VRu3Ge2 in P4/mmm, (101) surface, 11.3 Å film; HSE06 hybrid DFT; net magnetic moment 0.06 μB/atom
AgCuF3 in Pnma, (100) surface plane, 5.5 Å thin film; HISS (remark: doubtful); net magnetic moment 0.20 μB/atom
FeCoPt2O6 in Cmmm; r2SCAN-L; net magnetic moment 0.50 μB/atom
lithium hexachloroiridate(IV) in R-3, nanosheet, 1-layer; vdW-DF (remark: doubtful: the smearing may have much effect on the result); net magnetic moment 0.10 μB/atom
CoCu3NiRuW2 in C2/m; HSE06 hybrid DFT; net magnetic moment 0.53 μB/atom
Co2Ni2Pd in I4/mmm, (110) surface plane, 3.6 Å thin film; HSE06 hybrid DFT (remark: doubtful: the cells may be in different spin or electronic states, so their differences needn't come from the stated change); net magnetic moment 1.36 μB/atom
BaMnIn3 in Pm-3m; HSE06 hybrid DFT; net magnetic moment 0.49 μB/atom
FeSn2 in I4/mcm; GGA-PBEsol (remark: not the ground state); net magnetic moment 0.45 μB/atom
Co2PtNi8 in C2/m, (100) surface, 12.3 Å film; BEEF-vdW; net magnetic moment 0.84 μB/atom
Fe4P2Sc in P42/mnm, (100) surface plane, 10.2 Å thin film; r2SCAN meta-GGA; net magnetic moment 1.13 μB/atom